Calculated properties

SiOCH model surface of methylated a-SiO2 (2.8 Si-CH3/nm², 1.4 OH/nm²), reaction Ru(C6H6)(chd) → Ru(C6H6)* + chd (with further changes of bonds; Ru(C6H6)(chd) = (benzene)(1,3-cyclohexadiene)ruthenium), 10 Pa gas pressure, 1.45 nm² cell; transition-state theory on optB88-vdW//r²SCAN+rVV10 (remark: r2SCAN+rVV10 missed its lab check on sticking probabilities; a lower path may exist; one patch of a glass that a learned potential made; other bonds change too; the slab may have a lower form; with estimated vibrations); log10 of the rate constant of the reaction from the adsorbed state in s⁻¹ (250 °C) -6.1
individual N atom on the (0001) surface of Co; r²SCAN+rVV10 (remark: not checked against measurements); adsorption energy from the free atom (negative if bound) -5.027 eV
a-InZnO (In:Zn = 1:5), O atom (bonded to 1 In and 3 Zn at 1.84 to 2.54 Å), quenched structure 2, no defects; r²SCAN (remark: such values missed their lab check; a learned potential made the glass); quadrupole coupling C_Q of ¹⁷O -2.53 MHz; field-gradient asymmetry η 0.59
amorphous Al2O3 bearing 7.2 OH groups per square nanometer, C atom (bonded to 3 H and Si; one of 3 alike) of intact adsorbed SiMe3(OH), θ = 0.90 nm⁻²; r²SCAN on r²SCAN+rVV10 geometries (remark: one small patch, and a learned potential made the glass; the surface is metastable, as it has a lower form); Bader charge of C (ground state) -0.77 e; Bader charge of C (with the core hole, counting its charge) -1.43 e; adsorbate's gain of Bader electrons with the core hole (which overstates the charge transfer) 0.07; range of the initial-state C 1s shifts over the like atoms (highest less lowest) 0.27 eV